DFT results

r²SCAN gives a neutral silver vacancy in rhombohedral AgTaCl₆ [#148] (32-atom cell) a net spin moment of the cell of 0.999 μB and a largest spin moment on one atom of 0.129 μB.

PBEsol predicts that a neutral H interstitial in LiCa4B3N6 [Im-3m] (28-atom cell) has a net spin moment of the cell of 0.983 μB and a largest spin moment on one atom of 0.130 μB.

r²SCAN predicts that a zinc-on-lithium substitution (site 2 of 2) in triclinic CsLi₂YBr₆ [#1] (1 in 6) has a net spin moment of the cell of 1 μB and a largest spin moment on one atom of 0.381 μB.

WC gives a neutral B interstitial in RbMgBO3 [P213] (24-atom cell) a net spin moment of the cell of 1 μB and a largest spin moment on one atom of 0.072 μB.

PBEsol gives a tin-on-niobium substitution in monoclinic aluminum niobate (16.7% Sn) a net spin moment of the cell of 1 μB and a largest spin moment on one atom of 0.474 μB.

PBE0 predicts that a neutral arsenic vacancy (site 8 of 8) in monoclinic Ga₇AlAs₈ [#8] (48-atom cell) (remark: doubtful) has a net spin moment of the cell of 0.500 μB and a largest spin moment on one atom of 0.072 μB.

optPBE-vdW gives a tungsten-on-cadmium substitution in greenockite (cadmium sulphide) (1 in 18) (remark: doubtful) a net spin moment of the cell of 0.480 μB and a largest spin moment on one atom of 0.279 μB.

PBEsol predicts that a neutral tin vacancy in orthorhombic HfSn₂GeO₈ [#65] (24-atom cell) has a net spin moment of the cell of 4 μB and a largest spin moment on one atom of 0.748 μB.

r²SCAN-L predicts that a neutral tantalum vacancy in monoclinic Ta₂VO₆ [#12] (36-atom cell) has a net spin moment of the cell of 7 μB and a largest spin moment on one atom of 1.926 μB.

sX-LDA gives a neutral arsenic vacancy (site 1 of 2) in trigonal Ga₆PAs₅ [#157] (36-atom cell) a net spin moment of the cell of 1 μB and a largest spin moment on one atom of 0.065 μB.

MS-PBEl predicts that an antimony-on-selenium substitution in plumboselite (Pb₃SeO₅) [#36] (1 in 4) has a net spin moment of the cell of 1 μB and a largest spin moment on one atom of 0.188 μB.

PBEsol predicts that a manganese-on-hafnium substitution in cubic HfZrV₄ [#216] (1 in 4) (remark: doubtful) has a net spin moment of the cell of 0.402 μB.

r²SCAN predicts that a nitrogen-on-oxygen substitution (next to 4 Cd) in tetragonal MgCd₄O₅ [#82] (1 in 20) has a net spin moment of the cell of 1 μB and a largest spin moment on one atom of 0.472 μB.

N12 gives V substituting for Al in rhombohedral BiAlO3 [R3c] (7.14% V) a net spin moment of the cell of 1.999 μB and a largest spin moment on one atom of 1.746 μB.

HSE06 predicts that an antimony-on-mercury substitution (site 2 of 2) in trigonal MgHgZnS₃ [#156] (1 in 6) (remark: doubtful) has a net spin moment of the cell of 0.500 μB and a largest spin moment on one atom of 0.080 μB.

r²SCAN gives an indium-on-magnesium substitution in LiNbO3-type magnesium titanate (1 in 8) a net spin moment of the cell of 1 μB and a largest spin moment on one atom of 0.141 μB.

PBEsol gives a germanium-on-arsenic substitution (site 2 of 2) in a sheet of arsenic(III) oxide (1 in 8) a net spin moment of the cell of 1 μB and a largest spin moment on one atom of 0.142 μB.

PBEsol predicts that a magnesium-on-zirconium substitution in reidite (zirconium silicate) [#88] (1 in 8) has a net spin moment of the cell of 1.999 μB and a largest spin moment on one atom of 0.144 μB.

PBEsol predicts that a manganese-on-tin substitution in cubic Sn₆SiO₈ [#216] (16.7% Mn) has a net spin moment of the cell of 5 μB and a largest spin moment on one atom of 3.947 μB.

r²SCAN predicts that a silicon-on-phosphorus substitution in monoclinic K₂P₂O₅F₂ [#15] (1 in 8) has a net spin moment of the cell of 1 μB and a largest spin moment on one atom of 0.426 μB.

r²SCAN predicts that a neutral copper self-interstitial in triclinic SrCa₂CuF₈ [#2] (36-atom cell) has a net spin moment of the cell of 2 μB and a largest spin moment on one atom of 0.524 μB.

PBEsol gives a neutral indium vacancy in monoclinic Sc₃In₂AlN₆ [#10] (24-atom cell) (remark: doubtful) a net spin moment of the cell of 0.303 μB and a largest spin moment on one atom of 0.095 μB.

rev-vdW-DF2 gives a niobium-on-zinc substitution in orthorhombic zinc metasilicate [#72] (25% Nb) (remark: doubtful: the moment doesn't fit the electron count, so bands are partly filled on this k-mesh) a net spin moment of the cell of 1.222 μB and a largest spin moment on one atom of 1.040 μB.

PBEsol gives a zirconium-on-vanadium substitution (site 1 of 2) in monoclinic indium vanadate [#12] (1 in 4) (remark: doubtful: it relaxed to a cell whose proportions differ from the given one's by over 8%) a net spin moment of the cell of 1 μB and a largest spin moment on one atom of 0.348 μB.

r²SCAN+rVV10 gives a manganese-on-lutetium substitution in monoclinic fergusonite lutetium niobate (1 in 4) a net spin moment of the cell of 4 μB and a largest spin moment on one atom of 3.476 μB.

PBEsol gives a palladium-on-tin substitution in stannite-type silver zinc tin sulfide (1 in 4) (remark: doubtful) a net spin moment of the cell of 0.306 μB and a largest spin moment on one atom of 0.028 μB.

PBEsol gives Mg substituting for Al (site 1 of 2) in In2Al3N5 [C2] (1 in 9) a net spin moment of the cell of 1 μB and a largest spin moment on one atom of 0.133 μB.

HSE06 predicts that a germanium-on-sulfur substitution in hexagonal CuCNS [#186] (1 in 8) (remark: doubtful) has a net spin moment of the cell of 0.500 μB and a largest spin moment on one atom of 0.137 μB.

HSE06 predicts that a neutral manganese vacancy (site 2 of 2) in orthorhombic Cs₂Mn₃Te₄ [#72] (36-atom cell) (remark: not the ground state) has a net spin moment of the cell of 53 μB and a largest spin moment on one atom of 4.497 μB.

BLYP+D3 predicts that an oxygen-on-nitrogen substitution (site 2 of 3) in triclinic Ga₆Al₂N₃As₅ [#1] (1 in 6) (remark: doubtful) has a net spin moment of the cell of 0.007 μB and a largest spin moment on one atom of 0.001 μB.

PBEsol+D3(BJ) gives a fluorine-on-oxygen substitution (6-fold site) in monoclinic Li₃BiO₄ [#13] (12.5% F) (remark: doubtful: the moment doesn't fit the electron count, so bands are partly filled on this k-mesh) a net spin moment of the cell of 0.820 μB and a largest spin moment on one atom of 0.168 μB.

r²SCAN+D3(BJ)-ATM gives a neutral silicon vacancy (site 1 of 4) in H-type lanthanum disilicate (44-atom cell) a net spin moment of the cell of 2 μB and a largest spin moment on one atom of 0.667 μB.